Computed values

Compound	Space group	Case	Functional	Remark	Result
PdAu3	I4/mmm	-	HSE06	-	density of states within about 0.2 eV of the Fermi energy 0.243 states/eV per atom
Pt3Al	Pm-3m	+1.6% biaxial strain in the (110) plane	PBEsol	without LO-TO splitting	highest-frequency Γ mode without LO–TO splitting 219 1/cm
K2CdSnBr6	R3	-	evGW0@r2SCAN	-	calculated electronic band gap 3.33 eV
In2Ti2O7	C2/m	-2% biaxial strain in the (001) plane	CAM-B3LYP+SOC	without LO-TO splitting	highest-frequency Γ mode without LO–TO splitting 928 1/cm